Simulation summary

r2SCAN+rVV10 gives 1L-HfS$_{2}$ on polar 1L-CuGaP$_{2}$Se$_{6}$ (polar layer strained to fit √3×√3 on 1×1 cells rotated by 30°, upon reversing its dipole from pointing away from HfS$_{2}$ to pointing toward it) (remark: not checked against measurements) a change in energy of -1.03 meV/Å², a change in the electrostatic potential step (vacuum above minus below) of 0.684 V, a change in the valence band offset (HfS2's edge minus the polar layer's) of -0.302 eV, a change in the conduction band offset (HfS2's edge minus the polar layer's) of -0.339 eV and a change in the mean electrostatic potential at HfS2's atoms relative to the polar layer's of 0.326 V.
r2SCAN+rVV10 predicts that 1L-ZrS$_{2}$ on polar 1L-CuInP$_{2}$Se$_{6}$ (polar layer strained to fit √3×√3 on 1×1 cells rotated by 30°, upon reversing its dipole from pointing away from ZrS$_{2}$ to pointing toward it) (remark: not checked against measurements) has a change in energy of -0.78 meV/Å², a change in the electrostatic potential step (vacuum above minus below) of 0.702 V, a change in the valence band offset (ZrS2's edge minus the polar layer's) of -0.314 eV, a change in the conduction band offset (ZrS2's edge minus the polar layer's) of -0.331 eV and a change in the mean electrostatic potential at ZrS2's atoms relative to the polar layer's of 0.332 V.